Task: estimate the r²SCAN+rVV10 result for Sr2GaAsTe5 (space group Cmc21).
Answer: average Bader charge of Sr 1.48 e, average Bader charge of Ga 0.68 e, average Bader charge of As 0.27 e and average Bader charge of Te -0.78 e

Task: estimate the r²SCAN+rVV10 result for C14H8Fe2N2O8Se2 (space group P21).
Answer: number of 2p electrons per carbon atom in filled states 2.5, occupied C 2p band center relative to the valence band maximum -5.74 eV, number of 2p electrons per oxygen atom in filled states 4.4, occupied O 2p band center relative to the valence band maximum -5.94 eV, number of 4p electrons per selenium atom in filled states 4.1 and occupied Se 4p band center relative to the valence band maximum -2.65 eV

Q: What does r²SCAN+rVV10 give for Cs2MnTiSe4 (space group Fddd)?
A: The formation energy relative to the convex hull is 5 meV/atom, the E_coh is 3.97 eV atom⁻¹ and the density is 4.20 g cm⁻³.

Q: What does r²SCAN+rVV10 give for Cs3SrCd2Br9 (space group P-3m1)?
A: The density of states effective mass for electrons is 0.30 mₑ, the effective density of states at the conduction band edge at 300 K is 4.1e+18 per cm³, the energy separation to the next conduction band is 2.57 eV, the hole effective mass is 2.1 mₑ, the hole density-of-states effective mass is 7.6 mₑ and the 300 K effective density of valence-band states N_V is 5.2e+20 per cm³.